compound, space group, system, functional, remark, result
Sr5Ca2, C2/m, "(001) surface, 9.1 Å film", PET-OMAD-S (machine-learned potential), -, surface energy 0.41 J/m²
CaLaAgSe3, P21/m, -, r2SCAN+SOC, -, mean electron mass 0.51 electron masses
SnGe5Se3Te3, Cm, -, HSE, doubtful: it includes the strain energy of another functional's geometry, energy of formation -0.14 eV per atom
Hf2ZrS4Se2, C2, -, rVV10, -, calculated band gap 0.68 eV